{"compound": "rhombohedral PZT 50/50", "space_group": "R3m, #160", "system": "silicon-on-oxygen substitution (Si(O)), Wyckoff position 9b, coordinated by 1 Ti and 1 Zr at 2.05 Å on average", "method": "r2SCAN with HSE06 band edges", "remark": "such peaks were too low in GaN", "E_em (radiative h⁺ capture, initial charge +2) [eV]": 1.72}
{"compound": "sinoite (disilicon dinitride oxide)", "system": "ruthenium at an interstitial site (Ru(i))", "method": "r2SCAN with HSE06 band edges", "remark": "a lower state may be missing; such peaks were too low in GaN", "E_em (radiative h⁺ capture, initial charge 0) [eV]": 1.30}
{"compound": "monoclinic zirconia", "space_group": "P21/c, #14", "system": "boron-on-oxygen substitution (B(O)), Wyckoff position 4e, coordinated by 3 Zr and 1 O at an average distance of 2.21 Å", "method": "r2SCAN with HSE06 band edges", "remark": "such peaks were too low in GaN", "E_em (radiative h⁺ capture, initial charge +3) [eV]": 1.23}
{"compound": "2H-molybdenum disulfide", "system": "bromine-on-sulfur substitution (Br(S))", "method": "r2SCAN+rVV10 with HSE06 band edges", "remark": "such peaks were too low in GaN; this method missed its lab check on levels", "E_em (radiative h⁺ capture, initial charge 0) [eV]": 0.89}
{"compound": "monoclinic ordered Sc0.125Al0.875N", "space_group": "Cm, #8", "system": "lanthanum-on-scandium substitution (La(Sc)), chemically ordered alloy", "method": "r2SCAN with HSE06 band edges + a polaron self-interaction correction", "remark": "such peaks were too low in GaN", "photoluminescence peak energy for radiative recombination of a conduction-band electron with the defect in charge state +1 [eV]": 3.44}
{"compound": "2H-molybdenum diselenide", "space_group": "P63/mmc, #194", "system": "magnesium-on-molybdenum substitution (Mg(Mo))", "method": "r2SCAN+rVV10 with HSE06 band edges", "remark": "such peaks were too low in GaN", "E_em (radiative h⁺ capture, initial charge -2) [eV]": 0.93}
{"compound": "sellaite (magnesium fluoride)", "system": "antimony-on-magnesium substitution (Sb(Mg))", "method": "r2SCAN with HSE06 band edges", "remark": "such peaks were too low in GaN", "E_em (radiative h⁺ capture, initial charge 0) [eV]": 4.72}
{"compound": "rhombohedral BaTiO3", "space_group": "R3m", "system": "interstitial Cu", "method": "r2SCAN with HSE06 band edges", "remark": "a lower state may be missing; such peaks were too low in GaN", "photoluminescence peak energy for radiative recombination of a conduction-band electron with the defect in charge state +3 [eV]": 1.78}
{"compound": "InAl7N8", "space_group": "Cm", "system": "Ir on Al's site, an ordered alloy, on the 4b site with 4 N neighbours at a mean 1.90 Å", "method": "r2SCAN with HSE06 band edges", "remark": "such peaks were too low in GaN", "photoluminescence peak energy for radiative recombination of a conduction-band electron with the defect in charge state +1 [eV]": 1.71}
{"compound": "alpha-gallium oxide", "space_group": "R-3c, #167", "system": "yttrium-on-gallium substitution (Y(Ga))", "method": "r2SCAN with HSE06 band edges + a polaron self-interaction correction", "remark": "such peaks were too low in GaN", "photoluminescence peak energy for radiative recombination of a conduction-band electron with the defect in charge state +1 [eV]": 2.47}
{"compound": "gallium arsenide", "system": "oxygen-on-arsenic substitution (O(As))", "method": "r2SCAN with HSE06 band edges", "remark": "a charge may not be stable; such peaks were too low in GaN; this method missed its lab check on levels", "E_em (radiative h⁺ capture, initial charge 0) [eV]": 0.50}
{"compound": "A-type lanthanum oxide", "system": "potassium at an interstitial site (K(i))", "method": "r2SCAN with HSE06 band edges", "remark": "a lower state may be missing; such peaks were too low in GaN", "E_em (radiative h⁺ capture, initial charge 0) [eV]": 4.24}